{"formula": "a vacancy of O at the 180° domain wall on (010) in polar orthorhombic (Pca21) Hf0.5Zr0.5O2", "case": "with the tetragonal pattern reversed and the polar layers in register, which is locally Pbca, cations ordered in planes that alternate along c, charge 0, defect at (0.25, 0.25, 0.25) of the non-polar parent's cell, 4-fold O site, one defect per 53 Å² of wall", "xc": "r²SCAN on r²SCAN+rVV10 geometries", "remark": "not checked against measurements", "defect–wall interaction energy, with attraction counted as positive [eV]": 0.003, "absolute energy difference between the two domains [eV]": 0.025}